{"formula": "CsHSe", "sg": "P2₁/m, #11", "xc": "MACE-MPA-0 (machine-learned potential)", "remark": "doubtful: it relaxed to a cell whose proportions differ from the given one's by over 8%", "volume [Å³/atom]": 32.9}
{"formula": "K₂TeBr₃Cl₃", "sg": "Cm, #8", "case": "lattice parameters set to Rb₂TeBr₃Cl₃ values", "xc": "PBEsol+D3(BJ)", "theoretical smallest direct gap [eV]": 2.366}
{"formula": "KRb₃Sr₄Bi₄", "sg": "I4mm, #107", "xc": "DFT-r2SCAN", "mean electron effective mass [m_e]": 0.19}
{"formula": "ZrTi₂Mo", "sg": "P4/mmm, #123", "xc": "DFT-PBEsol", "remark": "without LO-TO splitting", "highest zone-center phonon frequency [cm-1]": 258}
{"formula": "LaScS₂", "sg": "R3m, #160", "xc": "AM05", "volume [Å³/atom]": 20.8}
{"formula": "CrNi₂Ag", "sg": "P4/mmm, #123", "xc": "N12", "volume [Å³/atom]": 12.2}
{"formula": "Be2CdPbSe4", "sg": "I-4", "xc": "r2SCAN+rVV10+SOC", "hole mass (harmonic mean over directions) [m_e]": 0.494}
{"formula": "Sr4ZnCuO6", "sg": "C2/m", "xc": "AM05", "theoretical band gap [eV]": 0.31}